With r²SCAN with HSE06 band edges, we obtain for a S monovacancy in vysotskite (PdS) (growth conditions giving the lowest defect formation energy) (remark: further charges may be stable) a formation energy for E<sub>F</sub> in the middle of the band gap of 1.46 eV.